rock-salt lead selenide by GGA-PBEsol => bulk modulus B 54 GPa; vs expt.: bulk modulus = 50 GPa
tetragonal ordered Hf$_{0.5}$Zr$_{0.5}$C (P4/mmm) by MACE-MPA-0 (machine-learned potential) => atomic volume 12.9 Å³ per atom